Simulation summary

With r²SCAN, we obtain for a C vacancy neighboring a C vacancy (VC–VC) in zinc-blende silicon carbide an ε(+3/+4) − E$_{v}$ of 0.01 eV, an ε(+2/+3) − E$_{v}$ of 0.20 eV, an ε(+1/+2) − E$_{v}$ of 0.97 eV and an ε(0/+1) − E$_{v}$ of 1.43 eV.
Calculations on Y incorporated on the Sr sublattice (YSr) in Sr$_{3}$O(CO$_{4}$) in I4/mcm, No. 140 (Wyck. 8h, x/a = 0.18, y/b = 0.68, z/c = 0) with DD-RSH-CAM yield an ε(0/+1) − E$_{v}$ of 6.68 eV, an E$_{c}$ − ε(0/+1) of 1.69 eV, an ε(-1/0) − E$_{v}$ of 7.61 eV and an E$_{c}$ − ε(-1/0) of 0.76 eV.
Calculations on the H interstitial (H$_{\mathrm{i}}$) in barium digermanate in Cmce, No. 64 with HSE06 yield an ε(0/+1) − E$_{v}$ of 3.88 eV and an E$_{c}$ − ε(0/+1) of 0.02 eV.
Calculations on O incorporated on the P sublattice (OP) in zinc-blende aluminum phosphide in F-43m, No. 216 with DD-RSH-CAM yield an ε(-1/0) − E$_{v}$ of 2.19 eV and an E$_{c}$ − ε(-1/0) of 0.31 eV.